Q: What does DFT-PBEsol give for ordered W₀.₅Mo₀.₅Co₃ [No. 187] (+1.8% shear strain between [1-100] and [0001])?
A: The avg. NN distance rNN is 2.454 Å, the smallest first-neighbour distance of tungsten is 2.495 Å and the maximum distance from W to its first-shell neighbors is 2.537 Å.

Q: What does DFT-PBEsol give for TiIrGe₂ [No. 31] (on the lattice of TiNiGe2)?
A: The avg. NN distance rNN is 2.487 Å and the ⟨dNN⟩ (Ir site, 6-fold coordination) is 2.506 Å.

Task: estimate the DFT-PBEsol result for rutile (titanium dioxide) (+2.4% biaxial strain in the (100) plane, other dimensions held).
Answer: avg. NN distance rNN 1.973 Å, smallest first-neighbour distance of oxygen 1.973 Å and maximum distance from O to its first-shell neighbors 2.014 Å

Q: What does DFT-PBE give for Ba₂TiSnO₆ [No. 25] (+1.5% uniaxial strain along [001], other dimensions held)?
A: The avg. NN distance rNN is 2.157 Å, the smallest first-neighbour distance of oxygen is 1.815 Å and the maximum distance from O to its first-shell neighbors is 2.131 Å.

Q: What does DFT-PBEsol give for ordered Ga₀.₅Al₀.₅P [No. 160] (+1.2% shear strain between [0001] and [1-100])?
A: The avg. NN distance rNN is 2.294 Å, the smallest first-neighbour distance of aluminum is 2.375 Å and the maximum distance from Al to its first-shell neighbors is 2.507 Å.

Q: What does DFT-r2SCAN give for TaVO₅ [No. 11] (+3% biaxial strain in the (010) plane, other dimensions held)?
A: The avg. NN distance rNN is 1.795 Å, the smallest first-neighbour distance of tantalum is 1.826 Å and the maximum distance from Ta to its first-shell neighbors is 2.330 Å.

Task: estimate the DFT-PBEsol result for a two-dimensional (2D) nanosheet of ordered In₀.₇₅Ga₀.₂₅Se (+4% biaxial strain in its plane).
Answer: avg. NN distance rNN 2.579 Å, vertical distance between the top and bottom atoms 5.223 Å, smallest first-neighbour distance of indium 2.631 Å and maximum distance from In to its first-shell neighbors 2.766 Å

Q: What does DFT-PBEsol give for KBe₂BO₃F₂ [No. 155] (+1.6% uniaxial strain along [11-20], other dimensions held)?
A: The avg. NN distance rNN is 1.600 Å, the smallest first-neighbour distance of boron is 1.378 Å and the maximum distance from B to its first-shell neighbors is 1.381 Å.

Task: estimate the DFT-PBEsol result for Ba₃P₆N₈O₆ [No. 147] (+3% shear strain between [1-100] and [11-20]).
Answer: avg. NN distance rNN 1.728 Å, smallest first-neighbour distance of phosphorus 1.537 Å and maximum distance from P to its first-shell neighbors 1.740 Å

Task: estimate the DFT-PBE result for InN (indium nitride) [No. 225] (on the lattice of PrN).
Answer: avg. NN distance rNN 2.535 Å and ⟨dNN⟩ (In site, 6-fold coordination) 2.535 Å

Task: estimate the DFT-PBEsol result for ScInAl2O6 [R3] (+2% biaxial strain in the (10-10) plane, other dimensions held).
Answer: avg. NN distance rNN 1.944 Å, smallest first-neighbour distance of oxygen 1.897 Å and maximum distance from O to its first-shell neighbors 2.300 Å

Task: estimate the DFT-PBE result for Ni3Pt [Pm-3m] (on the lattice of Ni3Fe).
Answer: avg. NN distance rNN 2.506 Å and ⟨dNN⟩ (Pt site, 12-fold coordination) 2.506 Å

Task: estimate the DFT-PBEsol result for wurtzite AlN [P63mc] (+1.5% uniaxial strain along [11-20], other dimensions held).
Answer: avg. NN distance rNN 1.899 Å, smallest first-neighbour distance of aluminum 1.899 Å and maximum distance from Al to its first-shell neighbors 1.910 Å

Task: estimate the PBE+D3(BJ) result for ordered HfS₁.₅Se₀.₅ [No. 156] (on the lattice of Mo2S3Se).
Answer: avg. NN distance rNN 2.497 Å and ⟨dNN⟩ (Hf site, 6-fold coordination) 2.516 Å

Q: What does DFT-PBE give for Ti₄Cr₂AlSn [No. 166] (on the lattice of Ti4Mo2AlSn)?
A: The avg. NN distance rNN is 2.717 Å and the ⟨dNN⟩ (Cr site, 14-fold coordination) is 2.968 Å.

Task: estimate the PBE+D3(BJ) result for TaNb2Se6 [C2/m] (+3% biaxial strain in the (001) plane, other dimensions held).
Answer: avg. NN distance rNN 2.588 Å, smallest first-neighbour distance of niobium 2.570 Å and maximum distance from Nb to its first-shell neighbors 2.706 Å